Simulation summary

We ran rev-vdW-DF2 on orthorhombic CoNiSi<sub>2</sub> (Pmn2<sub>1</sub>, #31) and found that its density of states within about 0.2 eV of the Fermi level is 0.333 states/eV per atom.
We ran DFT (PBE) on tetragonal ordered In<sub>0.5</sub>Al<sub>0.5</sub>P (P-4m2, #115) and found that its elastic constant C33 is 102.9 GPa and its elastic constant C44 is 49.31 GPa.
We ran DFT (PBE) on tetragonal FeRu (P4/mmm, #123) (remark: doubtful; without LO-TO splitting) and found that its top optical phonon is 162 cm-1.
When Gd2IrGa3 (P63/mmc) is calculated with PBE+U, the energy of formation is -0.7 eV/atom.
We ran TASK on HgZnSe2 (P63mc) (on the lattice of HgZnS2) and found that its calculated band gap is 1.2 eV.
We ran DFT (PBEsol) on a sheet of VOBr and found that its work function is 4.9 eV.
We ran DFT (LDA) on L12 PdFe<sub>3</sub> (no spin) (remark: doubtful: it includes the strain energy of another functional's geometry) and found that its energy relative to the ferromagnetic start is 64.25 meV per Fe atom.
We ran r2SCAN+D3(BJ) on BiSb3S6 (R3m) (on the lattice of BiSb3Se6) and found that its calculated band gap is 0.5 eV.
We ran PW91 on rhombohedral MgAl (R-3m, #166) and found that its density of states within about 0.2 eV of the Fermi level is 0.415 states/eV per atom.
When cubic FeCoNi<sub>2</sub> (F-43m, #216) is calculated with MACE-MPA-0 (machine-learned potential), the volume is 11 Å³/atom.
When cubic Sr<sub>2</sub>LaIn (Fm-3m, #225) is calculated with DFT (PBEsol), the calculated band gap is 0.0 eV.
We ran modified Tersoff (force field) on monoclinic elemental silicon (C2/m, #12) and found that its elastic Debye temperature is 469.8 K. Measurements on Si (diamond, Fd-3m) find a Debye temperature of 658 K (below 4 K).
We ran SevenNet-l3i5 (machine-learned potential) on TiTaWSi6 (P2) and found that its volume is 14 Å³/atom.
When monoclinic ordered Hf<sub>0.5</sub>Zr<sub>0.25</sub>Ti<sub>0.25</sub>O<sub>2</sub> (Cm, #8) (-2% biaxial strain in the (010) plane) is calculated with DFT (r2SCAN), the mean electron mass is 1.04 m_e.
We ran DFT (PBEsol) on hexagonal ZrCo<sub>6</sub>Ge<sub>3</sub>Si<sub>3</sub> (P-6m2, #187) (+2% biaxial strain in the (0001) plane) and found that its energy relative to the unstrained cell is 10.95 meV/atom and its mean in-plane stress, positive in tension is 6.877 GPa.
When rhombohedral MgB<sub>2</sub>TiO<sub>6</sub> (R-3, #148) is calculated with DFT (LDA), the volume is 9 Å³/atom.